First-principles data

Al(110) on Li₂ZrF₆(101̄0)
functional: r2SCAN+rVV10
remark: this method failed a lab check: work of separation
W_sep: 0.219 J/m^2

Fm-3m KCl(100) on I-42d CuAlTe2(001), fit 3
functional: r2SCAN+rVV10
W_sep: 0.145 J/m^2
shortest interfacial contact distance: 3.71 Å
potential step due to the interface dipole: -0.102 eV

Fm-3m CdF2(111) on F-43m ZnS(111)A, fit 2
functional: r2SCAN+rVV10
W_sep: 0.860 J/m^2
shortest interfacial contact distance: 2.09 Å
potential step due to the interface dipole: 0.0544 eV

RuAl(110) on Na₂Te(110)
functional: r2SCAN+rVV10
remark: this method failed a lab check: work of separation
W_sep: 1.22 J/m^2

Fm-3m Ca(111) on Pm-3m LaSn3(111)
functional: r2SCAN+rVV10
W_sep: 1.46 J/m^2
shortest interfacial contact distance: 3.17 Å
Φ(Ca) − Φ(LaSn₃): -0.565 eV

SrF₂(110) on Ca₃WO₆(101̄)
functional: r2SCAN+rVV10
W_sep: 1.13 J/m^2
shortest interfacial contact distance: 2.21 Å
potential step due to the interface dipole: -1.90 eV

Co₂MnSi(211) on La₂SiO₅(101̄)
functional: r2SCAN+rVV10
remark: this method failed a lab check: work of separation
W_sep: 1.22 J/m^2

film of W(110) on HfC(001) (rock salt type)
functional: r2SCAN+rVV10
W_sep: 3.62 J/m^2
work of adhesion (lesser of the work of separation and twice the metal surface energy): 3.62 J/m^2
wetting angle: 94.3 °
interfacial separation: 1.62 Å

KMgF₃(100) on ZnIn₂Se₄(100)
functional: r2SCAN+rVV10
W_sep: 0.178 J/m^2
shortest interfacial contact distance: 2.90 Å
potential step due to the interface dipole: 0.265 eV

V₂O₅(001) on CdTe(110)
functional: r2SCAN+rVV10
W_sep: 0.424 J/m^2
shortest interfacial contact distance: 2.34 Å
potential step due to the interface dipole: 1.71 eV

NaF(100) on OsAl₂(001), lattice match 2
functional: r2SCAN+rVV10
W_sep: 0.351 J/m^2
shortest interfacial contact distance: 1.93 Å
potential step due to the interface dipole: -2.50 eV

Rh(110) on Zr₂Se(100)
functional: r2SCAN+rVV10
W_sep: 3.62 J/m^2
shortest interfacial contact distance: 2.30 Å
Φ(Rh) − Φ(Zr₂Se): 0.780 eV

P-3m1 La2O3(0001) on C2/m Zn2V2O7(110)
functional: r2SCAN+rVV10
W_sep: 1.33 J/m^2
shortest interfacial contact distance: 1.92 Å
potential step due to the interface dipole: -1.82 eV

film of Ni(001) on Y₂SiO₅(001) (X2 oxyorthosilicate type)
functional: r2SCAN+rVV10
remark: this method failed a lab check: a work of adhesion's change between two substrates
W_sep: 1.37 J/m^2
work of adhesion (lesser of the work of separation and twice the metal surface energy): 1.37 J/m^2
wetting angle: 122 °

YB₁₂(110) on GaP(110)
functional: r2SCAN+rVV10
remark: this method failed a lab check: work of separation
W_sep: 2.13 J/m^2

Ti(101̄0) on HfTe₅(010), lattice match 2
functional: r2SCAN+rVV10
W_sep: 2.44 J/m^2
shortest interfacial contact distance: 2.63 Å
Φ(Ti) − Φ(HfTe₅): -0.523 eV

MgBr₂(0001) on CeO₂(111)
functional: r2SCAN+rVV10
W_sep: 0.339 J/m^2
shortest interfacial contact distance: 3.48 Å
potential step due to the interface dipole: -0.469 eV

CaF₂(111) on Nd₂O₃(011̄1), lattice match 2
functional: r2SCAN+rVV10
W_sep: 1.07 J/m^2
shortest interfacial contact distance: 2.26 Å
potential step due to the interface dipole: -0.311 eV

SrCl₂(111) on hexagonal CdSe(101̄0)
functional: r2SCAN+rVV10
W_sep: 0.277 J/m^2
shortest interfacial contact distance: 2.72 Å
potential step due to the interface dipole: -0.396 eV

P4/nmm HfSiS(001) on I41/a CaWO4(101)
functional: r2SCAN+rVV10
remark: this method failed a lab check: work of separation
W_sep: 0.346 J/m^2

PbS(100) on ZnTe(100)
functional: r2SCAN+rVV10
W_sep: 0.607 J/m^2
shortest interfacial contact distance: 2.34 Å
potential step due to the interface dipole: -0.772 eV

AuI(001) on MgB₄(001)
functional: r2SCAN+rVV10
W_sep: 0.718 J/m^2
shortest interfacial contact distance: 2.33 Å
potential step due to the interface dipole: 0.807 eV

SrS(100) on SrNiF₆(112̄0)
functional: r2SCAN+rVV10
W_sep: 1.15 J/m^2
shortest interfacial contact distance: 2.32 Å
potential step due to the interface dipole: -2.92 eV

Pm-3m SrTiO3(110) on Fm-3m Mg2Sn(110)
functional: r2SCAN+rVV10
W_sep: 1.51 J/m^2
shortest interfacial contact distance: 1.94 Å
potential step due to the interface dipole: -0.198 eV